Formula & Space group & Case & Theory & Surface energy σ [J/m²] \\
\hline
AgAuF4 & I4/mcm & (001) surface, ending in half a plane of Au over 2 F & r2SCAN & 0.3 \\